Calculated properties

Formula; Space group; System; Method; Remark; Result
solid Sn(C7H5O2)2 (C7H5O2 has SMILES O=c1cccccc1[O-]); -; molecular crystal, space group P-1, 2 formula units per primitive cell; rev-vdW-DF2; -; density 1.901 g/cc
solid Al2(mmp)2Cl4; -; molecular crystal, space group P21/c, 2 formula units per primitive cell, hypothetical packing copied from the Ga analogue; rev-vdW-DF2; -; "density 1.511 g/cc; length of the unique-axis lattice vector 13.346 Å"
solid Ru(C12H13)(C5Me5) (C12H13 has SMILES CC1(C)C=CC=C2C=CC=C[C-]21); -; molecular crystal, space group P21/c, 4 formula units per primitive cell; rev-vdW-DF2; -; "density 1.459 g/cc; length of the unique-axis lattice vector 8.475 Å"
a-Ti₃₇Al₂₇C₃₆; -; without spin; RPBE on rescaled r2SCAN cells; "not checked against measurements; a learned potential made the glass"; density 3.79 g/cc
monoclinic (P21/c) Hf0.5Zr0.5O2 with Ga on 6.25% of the cation sites and compensating vacancies on 1.56% of the O sites; -; clamped to the polar phase's (111) plane at +3% biaxial strain, in its own lowest orientation, one quasi-random Hf15Zr15Ga2O63 cell; r2SCAN+rVV10; -; "density 7.971 g/cc; effective polar phonon frequency 318 cm^-1"
solid Zr2(acac)2(OiPr)6; -; molecular crystal, space group P-1, 1 formula unit per primitive cell; rev-vdW-DF2; the volume may be wrong, to judge by measurements; "density 1.368 g/cc; lowest optical phonon frequency ω_opt(Γ) 8 cm^-1"
solid Ti2(C6H15NSi)2(NMe2)4 (C6H15NSi has SMILES CC(C)(C)[Si](C)(C)[N-2]); -; molecular crystal, space group P21/c, 2 formula units per primitive cell; rev-vdW-DF2; -; "density 1.173 g/cc; length of the unique-axis lattice vector 13.272 Å; lowest optical phonon frequency ω_opt(Γ) 28 cm^-1"
wurtzite Al₀.₇₅Sc₀.₂₅N:Ca (18.8% of cation sites) with compensating N vacancies (6.25% of N sites); -; stress-free, one quasi-random Al27Sc12Ca9N45 cell; r2SCAN+rVV10; -; "density 3.243 g/cc; effective polar-mode frequency perpendicular to the c-axis 499 cm^-1; effective polar phonon frequency (∥ c) 377 cm^-1"
IrSi (iridium monosilicide); Pnma; randomly placed Si vacancies, 3.0 per 100 lattice sites, or 6% of the Si sites; DFT (PBEsol); a cell changed shape, which a film might not allow; "density 13.3 g/cc; volume change relative to the perfect crystal with the same number of lattice sites (uncertainty at least 0.5 percentage points) -3.2 %"
monoclinic (P21/c) ZrO2 with Sr on 3.12% of the cation sites and compensating vacancies on 1.56% of the O sites; -; clamped to the polar phase's (111) plane at +1% biaxial strain, in its own lowest orientation, one quasi-random Zr31SrO63 cell; r2SCAN+rVV10; -; "density 6.031 g/cc; effective polar phonon frequency 334 cm^-1"
polar orthorhombic ZrO₂ (space group Pca2_1) with compensating V_O on 3.12% of O sites and Y on 12.5% of cation sites, the dopants filling adjacent cation planes normal to the b axis in turn; -; stress-free, Zr28Y4O62 cell; r2SCAN+rVV10; the polar phase is strongly distorted; "density 5.875 g/cc; effective polar phonon frequency 274 cm^-1"
tetragonal (P42/nmc) Hf0.5Zr0.5O2 with Y on 12.5% of the cation sites and compensating vacancies on 3.12% of the O sites; -; clamped to the polar phase's (111) plane at 0% biaxial strain, in its own lowest orientation, one quasi-random Hf14Zr14Y4O62 cell; r2SCAN+rVV10; the tetragonal cell is distorted, and is tetragonal only on average; "density 7.853 g/cc; effective polar phonon frequency 272 cm^-1"
wurtzite AlN with 33.3% Gd on the cation sublattice; -; stress-free, one quasi-random Al32Gd16N48 cell; r2SCAN+rVV10; -; "density 5.510 g/cc; effective polar-mode frequency perpendicular to the c-axis 525 cm^-1; effective polar phonon frequency (∥ c) 442 cm^-1"
wurtzite AlN with 50% Sc on the cation sublattice; -; (0001) film at 0% biaxial strain, one quasi-random Al24Sc24N48 cell; r2SCAN+rVV10; -; "density 3.474 g/cc; effective polar-mode frequency perpendicular to the c-axis 593 cm^-1; effective polar phonon frequency (∥ c) 400 cm^-1"
Si-doped polar orthorhombic HfO₂ (Pca2₁) with Si on 3.12% of cation sites; -; stress-free, one quasi-random Hf31SiO64 cell; r2SCAN+rVV10; -; "density 10.355 g/cc; effective polar phonon frequency 300 cm^-1"
V3Si; Pm-3n; randomly placed Si atoms on V sites, 6.2 per 100 lattice sites, or 8% of the V sites; DFT (PBEsol); -; "density 5.79 g/cc; volume change relative to the perfect crystal with the same number of lattice sites (uncertainty at least 0.5 percentage points) 0.1 %"